cubic CuMn<sub>5</sub>Se<sub>8</sub> (F-43m)
functional: DFT-r2SCAN
average Cu Bader charge: 0.49 e
average Mn Bader charge: 1.19 e
average Se Bader charge: -0.81 e